Simulation summary

Task: estimate the r2SCAN+rVV10 with HSE06 band edges result for the cadmium vacancy (VCd) in MgCd<sub>2</sub>ZnTe<sub>4</sub> (space group I-4) (Wyck. 2c, x/a = 0, y/b = 0.5, z/c = 0.25) (remark: further charges may be stable).
Answer: full width at half maximum of the emission band at room temperature for electron capture at charge -1 0.32 eV

Task: estimate the HSE06 result for nitrogen on the indium site (NIn) in InGaN<sub>2</sub> (space group I-42d).
Answer: trap level E<sub>t</sub> − E<sub>v</sub> (2+/+) 0.54 eV and trap depth E<sub>c</sub> − E<sub>t</sub> (2+/+) 0.95 eV

Q: What does r2SCAN+rVV10 give for the ammonium heptafluoroprotactinate(100) surface (space group P2<sub>1</sub>/c) (outermost layer a half-occupied layer of H<sub>2</sub>F<sub>2</sub>, subsurface H, from the bulk band edges)?
A: The conduction band minimum below the vacuum level is 3.8 eV.

Q: What does r2SCAN with HSE06 band edges give for the sulfur vacancy (VS) in MgZnS<sub>2</sub> (space group P-4m2) (Δμ at the growth limit of lowest defect ΔH<sub>f</sub>) (remark: further charges may be stable)?
A: The formation energy with the Fermi level at midgap is 2.20 eV.